r2SCAN run on NaHS (C2, no. 5) (remark: doubtful) finished: formation energy = -0.82 eV per atom [experimental value: NaHS (R-3m): formation enthalpy -237.23 kJ/mol (298 K)]
SevenNet-l3i5 (machine-learned potential) run on LiLaS2 (R-3m, no. 166) finished: formation energy = -1.84 eV per atom
rVV10 run on ZrSSe (P3m1, no. 156) finished: formation energy = -1.51 eV per atom
revTPSS run on K3OI (Pm-3m, no. 221) finished: formation energy = -1.30 eV per atom
r2SCAN run on CsLuRuH6 (F-43m, no. 216) finished: formation energy = -0.18 eV per atom
PBEsol run on CaB2C2 (I4/mcm, no. 140) finished: formation energy = -0.36 eV per atom
PBEsol run on Ca3SrTaNbO9 (P3m1, no. 156) finished: formation energy = -2.90 eV per atom
WC run on Ba2AuN (R3m, no. 160) (remark: doubtful: it includes the strain energy of another functional's geometry) finished: formation energy = -0.66 eV per atom
HSE06 run on La2ZrTaGe2 (Immm) finished: formation energy = -0.63 eV per atom
PBEsol run on ScTaO4 (C2/m, no. 12) finished: formation energy = -3.24 eV per atom
SG4 run on Au2SnSTe2 (P3m1) finished: formation energy = -0.10 eV per atom
PBEsol run on Mg2InN (P63/mmc) finished: formation energy = -0.50 eV per atom